* Sr2AuSbO6 [C2/m]: HSE theoretical min. direct gap 3.584 eV, hole effective mass (harmonic mean over directions) 2.878 mₑ
* NaBrF6 [R-3m, No. 166]: TASK theoretical min. direct gap 4.681 eV
* C4H10N2O4 [P21/c]: sX-LDA (remark: doubtful: the result may have an error that comes from the set-up or the analysis) theoretical min. direct gap 4.623 eV
* Sn3Ge3Se5Te [P4mm, No. 99], +1.6% biaxial strain in the (001) plane: r²SCAN theoretical min. direct gap 0.509 eV